DFT results

trigonal RbCoBiCl6 (rubidium cobalt bismuth chloride) in P312 / DFT-r2SCAN / volume: 31.8 Å3/atom
TiTaCoRuAl4 in Pmm2 / DFT-r2SCAN / volume: 15.1 Å3/atom
rhombohedral Al3As3BiGa in R3m / DFT-PBEsol / formation energy: -0.23 eV atom⁻¹
Ga5P3As2 in Cm, (010) surface, 3.9 Å film / DFT-PBEsol / γ_surf: 0.64 J/m2
WTi2SiC4 in P3m1, (11-20) surface, 6.5 Å film / DFT (LDA) / E_vac − E_CBM: 3.79 eV
trigonal CsRbCd2P2 (cesium rubidium cadmium phosphide) in P-3m1, (11-20) surface plane, 4.4 Å thin film / PET-MAD-S 1.6 (machine-learned potential) / γ_surf: 0.38 J/m2
monoclinic NbTi2SnS8 (niobium titanium tin sulfide) in C2, 2D sheet, 3 layers thick / r²SCAN+D3(BJ) / calculated electronic band gap: 0.00 eV
Al in I4/mmm, (110) surface, 16.0 Å film / AM05 (remark: doubtful) / density of electronic states g(E) within roughly 0.2 eV on either side of the Fermi level: 0.411 states/eV per atom
MgAg3Zn3 intermetallic, (0001)-oriented film, ca. 9 Å thick, in the ordered crystal's own setting, outermost Ag sites occupied by Cu / DFT-HSE06 (remark: doubtful) / density of electronic states g(E) within roughly 0.2 eV on either side of the Fermi level: 0.419 states/eV per atom
In6Al5GeP10Sb2 in Cm, close pair / DFT-PBEsol (remark: doubtful: the reference from which the result counts may be unsound) / pair binding energy (negative = bound): 0.136 eV
hexagonal CGe3Mo5 in P63/mcm, neutral missing carbon atom (VC), periodic cell with 36 atoms / DFT (LDA) / density of electronic states g(E) within roughly 0.4 eV on either side of the Fermi level: 0.809 states/eV per atom
rhombohedral As4P3SY8 in R-3m, neutral missing yttrium atom (VY) (next to 3 As, 2 P and 1 S), 32-atom simulation cell, with respect to the elemental phases / DFT-r2SCAN / E_form: 5.81 eV
Ta2W3 intermetallic, (001)-oriented film, ~8 Å thick ({100} of the parent cubic lattice), outermost W replaced by Nb / DFT-PBEsol / work function φ: 3.96 eV
monoclinic As2Ga4In3P5 in Cm, neutral phosphorus-on-indium antisite (PIn) (site 3 of 3), periodic cell with 42 atoms / DFT-r2SCAN / mean outward displacement of first-shell atoms from the defect site: -0.051 Å / maximum atomic displacement in the host lattice: 0.157 Å
monoclinic GeSe4Sn in Pc, neutral missing selenium atom (VSe) (site 3 of 4), periodic cell with 36 atoms / DFT-HSE06 / mean outward displacement of first-shell atoms from the defect site: -0.391 Å / maximum atomic displacement in the host lattice: 0.622 Å
monoclinic Co2Pt2Ni3 intermetallic in C2/m / DFT-PBEsol / minimum optical phonon frequency ω_min at the Γ point (imaginary modes negative): 107.3 cm-1
rhombohedral Ge4S3SnTe2 in R3m, (11-20) surface plane, 8.1 Å thin film / DFT-HSE06 / calculated electronic band gap: 1.20 eV
orthorhombic CGeSi5Sn in P222 / DFT-HSE06 (remark: doubtful: it includes the strain energy of another functional's geometry) / energy relative to the composition-weighted average of SnGe2Si5 and SnC2Si5 in their P-42m forms: 58.94 meV/atom
BaCu2Al intermetallic, (11-20)-oriented film, ca. 13 Å thick, in the ordered crystal's own setting, outermost Ba sites occupied by Ca / WC (remark: doubtful) / density of electronic states g(E) within roughly 0.2 eV on either side of the Fermi level: 0.716 states/eV per atom
MgScZr intermetallic, (100)-oriented film, ~8 Å thick, outermost Mg replaced by Cd / DFT-PBEsol / work function φ: 3.38 eV
monoclinic ZrMo2O8 (zirconium molybdenum oxide) in C2/c, tantalum replacing zirconium (TaZr), 1/4 substitution / DFT-PBEsol / ΔE_sub: 2.39 eV
tetragonal Y4TaN5 (yttrium tantalum nitride) in I4, (1 1 0) surface plane, 15.8 Å thin film / DFT-PBEsol / γ_surf: 1.90 J/m2
monoclinic wolframite-type CuO4W / DFT-r2SCAN (remark: not the ground state) / formation energy: -1.78 eV atom⁻¹; vs experiment: CuO4W (P-1): formation enthalpy = -1105 kJ/mol (298 K)
orthorhombic SrV2O5 (strontium vanadium oxide) in Pmmn / HISS (remark: doubtful) / calculated widest gap in the density of states around E_F: 4.670 eV
chalcopyrite CuInS2 in I-42d, Se substituting for In, 1 in 8 / N12 (remark: doubtful: the moment doesn't fit the electron count, so bands are partly filled on this k-mesh) / calculated widest gap in the density of states around E_F: 0.373 eV / calculated HOMO-LUMO gap: 0.000 eV; vs experiment: undoped CuInS2 (tetragonal, I-42d): band gap = 1.5 eV (direct)
trigonal Bi2GeSb2Te7 in P-3m1, bromine replacing tellurium (BrTe) (next to 3 Sb), 1/21 substitution / rev-vdW-DF2 (remark: doubtful) / ΔE_sub: -0.29 eV
monoclinic Mg3In2SnO8 (magnesium indium tin oxide) in Cm / DFT (LDA) / calculated widest gap in the density of states around E_F: 1.391 eV / calculated HOMO-LUMO gap: 1.391 eV
monoclinic MoSe6Te2W3 in Cm, iodine replacing tellurium (ITe), 1/4 substitution / r²SCAN+rVV10 / ΔE_sub: 0.95 eV
orthorhombic Ta3Co5 intermetallic in Cmmm / PET-OMat-S (machine-learned potential) / volume: 13.2 Å3/atom
NiAs-type AlP in P63/mmc, rhenium replacing aluminum (ReAl), 1/24 substitution / DFT-PBEsol / density of electronic states g(E) within roughly 0.4 eV on either side of the Fermi level: 0.246 states/eV per atom
rhombohedral La2GaTe (lanthanum gallium telluride) in R-3m / DFT-PBEsol / minimum optical phonon frequency ω_min at the Γ point (imaginary modes negative): 94.98 cm-1
rhombohedral Co2ZnSn4 intermetallic in R-3m / MACE-MPA-0 (machine-learned potential) / G_VRH: 38.83 GPa / Young's modulus (Voigt–Reuss–Hill average): 100.6 GPa / elastic modulus C11: 132.9 GPa / elastic modulus C12: 53.79 GPa / elastic modulus C13: 53.29 GPa / elastic modulus C33: 150.7 GPa